{"formula": "Ge2Si3", "sg": "C2/m", "case": "(001) surface, 5.3 Å film, hydrogen-capped", "xc": "LDA", "electron affinity (EA) [eV]": 2.96}
{"formula": "Ni2GeSi", "sg": "Pmn21", "case": "(100) face, 5.1 Å film", "xc": "PBE", "vacuum work function [eV]": 4.52}
{"formula": "beta-Li2SO4", "sg": "P21/c", "xc": "SevenNet-0 (machine-learned potential)", "E_f [eV/atom]": -1.94, "lab value": "formation enthalpy -343.33 kcal/mol (β)"}
{"formula": "MnFeTe2", "sg": "P-3m1", "xc": "MACE-MPA-0 (machine-learned potential)", "average volume per atom [Å3/atom]": 20.8}
{"formula": "Al5PAs4", "sg": "Cm", "case": "neutral Al vacancy (site 3 of 5), 30-atom cell", "xc": "LDA", "highest spin moment of any atom [Bohr magnetons]": 0.091}
{"formula": "Ni2Cu3", "sg": "C2/m", "case": "(001) surface, 5.3 Å film", "xc": "PBEsol", "surface formation energy [J/m^2]": 2.60}
{"formula": "ZrHfO4", "sg": "Pmmn", "case": "(010) face, 7.1 Å film", "xc": "LDA", "surface formation energy [J/m^2]": 1.39}
{"formula": "Ga3NAs2", "sg": "P3m1", "case": "(11-20) face, 7.5 Å film", "xc": "PBE", "calculated minimum vertical band gap [eV]": 0.783}